Simulation summary

DFT-r2SCAN predicts that NbSbO4 [Pnna] has a m_h* along a of 2.2 m0, an effective hole mass parallel to b of 3.2 m0 and a m*_h,∥c of 4.3 m0.
DFT-r2SCAN predicts that CaNa4Cl6 [Cmcm] has a m*_h,∥c of 1.9 m0, an effective hole mass parallel to b of 4.1 m0 and a m_h* along a of 4.2 m0.
r2SCAN+rVV10 gives Sn2OF2 [P21/m] an effective mass of holes at 21° to the bc-plane normal of 0.81 m0, an effective hole mass parallel to b of 0.97 m0 and a hole mass m_h at 7 degrees from [10−1] of 1.9 m0.
r2SCAN+rVV10 predicts that ZrK4S4 [P-1] has a hole mass m_h at 27 degrees from [10−1] of 5.4 m0, a hole mass m_h at 11 degrees from [111] of 9.3 m0 and a hole mass m_h at 25 degrees from [1−11] of 23 m0.
DFT-r2SCAN gives Ti2NpRb3O8 [P-3m1] a valence-band hole effective mass within the ab plane of 1.9 m0.
DFT-r2SCAN predicts that AlInCaF6 [P312] has a valence-band hole effective mass within the ab plane of 2.3 m0 and a m*_h,∥c of 1.9 m0.
r2SCAN+U gives CeNdO2Cl2 [P4mm] a valence-band hole effective mass within the ab plane of 19 m0.
r2SCAN+rVV10 predicts that ZrZnBa2Se5 [Cmc21] has a m_h* along a of 1.2 m0, a m*_h,∥c of 1.2 m0 and an effective hole mass parallel to b of 1.4 m0.